Simulation summary

| Formula | Symmetry | Theory | Bulk modulus [GPa] | experimental value |
|---|---|---|---|---|
| Ga2Tl2SSe3 | No. 156 | PET-OMat-S+D3(BJ) (machine-learned potential) | 28 | - |
| hexagonal diamond Sn | P63/mmc | r2SCAN | 43 | Sn (I41/amd): bulk modulus = 58 GPa (polycrystal, 293 K) |
| Zn2NiSc | No. 225 | PBEsol | 117 | - |
| HfZr6VN8 | P2/m | PET-OMat-S (machine-learned potential) | 237 | - |
| HgY | No. 221 | PBEsol | 74 | - |
| SnCdN2 | No. 115 | PBE | 117 | - |
| Sn2SeTe | No. 166 | PBE | 45 | - |
| TaFePb2O6 | No. 123 | PET-OMat-S (machine-learned potential) | 160 | - |